Calculated properties

When NbNi2 [Immm] (+1.2% biaxial strain in the (001) plane) is calculated with DFT-r2SCAN, the volume is 13 Å³ per atom.
When K2ThSnSe2S2 [P2/m, No. 10] is calculated with DFT-PBEsol, the transverse speed of sound in a polycrystal is 2.132 km/s and the elastic Debye temperature is 229.7 K.